Calculated properties

ordinary Si-Si bond close to the interface of SiO₂ with Si₀.₇₅Ge₀.₂₅(001) coherently strained to Si, 1.5 Å into the Si0.75Ge0.25 from interface 1, total charge 0, reaction: Si-Si + HF → Si-F + H-Si
functional: DFT-r2SCAN
remark: one path at one site in one model; not checked against measurements
energy of the initial state relative to the neutral site alone and HF in the gas: 1.35 eV
energy of the transition state relative to the neutral site alone and HF in the gas: 1.46 eV
energy of the final state relative to the neutral site alone and HF in the gas: -0.35 eV